Simulation summary

r2SCAN run on NTeZr(0001) in R-3m finished: work function = 5.35 eV
r2SCAN run on PSe2Ti2(0001) in P6_3/mmc finished: work function = 5.48 eV
r2SCAN run on ScZr2C2N in Immm, (130) surface finished: work function = 3.71 eV
r2SCAN run on Cs2Ge5La6Se7(0001) in P-62m finished: work function = 1.55 eV
r2SCAN run on B3HfW2(010) in Cmcm finished: work function = 3.87 eV
r2SCAN run on IrRhSb(201) in Pnma finished: work function = 4.58 eV
r2SCAN run on LiPt2Al in Fm-3m, (210) surface finished: work function = 4.11 eV
r2SCAN run on B27 BFe(211) finished: work function = 4.80 eV; vs measured: BFe (Pnma): work function = 3.6 eV
r2SCAN run on theta-Ni2Si in P63/mmc, (10-12) surface, no spin finished: work function = 4.97 eV; vs measured: Ni2Si (Pnma): work function = 4.9 eV
r2SCAN run on Mo3Te3I in R-3, (10-11) surface finished: work function = 4.91 eV
r2SCAN run on Ga2Ru5Zr2(001) in Cmcm finished: work function = 4.29 eV
r2SCAN run on Cd4NiTi4(110) in I4/mmm finished: work function = 3.95 eV
r2SCAN run on CaNTl(001) in P4/nmm finished: work function = 4.86 eV
r2SCAN run on CNZr6(11-22) in P-31c finished: work function = 3.78 eV
r2SCAN run on AuCu(100) in Pmma finished: work function = 4.98 eV
r2SCAN run on Rh2Ir7HgSn8Bi2 in R-3m, (0001) surface finished: work function = 4.11 eV